When an O atom (neighbours Ga at 1.82 Å (which has 4 O), In at 2.02 Å (6 O), Zn at 2.06 Å (5 O)) in amorphous InGaZnO4 (cooled at 270 K/ps) (defect-free, quenched sample 3, 1 eV broadening, energy scale calibrated to ZnO's measured peak) is calculated with r²SCAN with a full core hole (remark: not checked against measurements; a learned potential made the glass), the O K-edge XAS peak cross-section (1st of 4 peaks) is 0.98 Mb, the oxygen K-edge photoabsorption cross section at peak 2 of 4 is 0.81 Mb, the O K-edge XANES intensity at the top of peak 3 of 4 (as a cross section) is 0.68 Mb and the maximum cross-section of the 4th of 4 peaks in the O K-edge absorption spectrum is 0.38 Mb.